{"compound": "Mn3 cluster adsorbed on the clean (-111) surface of monoclinic HfO2", "system": "lowest-energy structure found, unreacted with the surface", "method": "rev-vdW-DF2", "remark": "the same calculation in r2SCAN+rVV10 missed its lab check", "mean adsorption energy per atom relative to free atoms (positive = exothermic) [eV]": 1.77}
{"compound": "4-atom titanium nucleus on the graphene surface", "system": "lowest-energy structure found, unreacted with the surface", "method": "r²SCAN+rVV10 in VASP", "remark": "this method missed its lab check", "mean adsorption energy per atom relative to free atoms (positive = exothermic) [eV]": 2.78}
{"compound": "a 4-atom Ni cluster on α-cristobalite SiO2(101) with 4.9 F per nm²", "system": "lowest form found, unreacted with the surface", "method": "HSE06+D3(BJ)//r²SCAN+rVV10", "remark": "the same calculation in r2SCAN+rVV10 missed its lab check; the program warned about an electronic state", "mean adsorption energy per atom relative to free atoms (positive = exothermic) [eV]": 1.65}
{"compound": "2-atom Pt cluster on clean beta-phase Mo2N(001)", "system": "lowest-energy structure found, unreacted with the surface", "method": "PBEsol", "remark": "the same calculation in r2SCAN+rVV10 missed its lab check; rests on an intact structure that is metastable against reacting with the surface; the program warned about an electronic state; the flat form may be barely stable, or a saddle", "mean adsorption energy per atom relative to free atoms (positive = exothermic) [eV]": 5.63}